DFT results

formula  symmetry  case  functional  ionization energy [eV]
RbInS2  I-42d  (110) surface, film thickness 7.8 Å  vdW-DF-C09  4.63
AlGa5N6  P31m  (10-10) surface, film thickness 14.4 Å  PBE  5.90